First-principles data

1. Ti$_2$NbC [C2/m]: r²SCAN G 55 GPa, elastic modulus 148 GPa
2. PbSeO$_4$ (lead selenate) [P2$_1$/c]: r2SCAN+rVV10 G 25 GPa, elastic modulus 67 GPa